Calculated properties

## Mg$_{4}$La$_{2}$AuAg (Amm2)
r2SCAN results
longest distance from Ag to its first shell of neighbours: 3.265 Å

## CuAgGeS$_{3}$ (Cm), -0.75% biaxial strain parallel to (001)
PBEsol results
longest distance from Ag to its first shell of neighbours: 2.500 Å
strain normal to the (001) plane: 0.891 %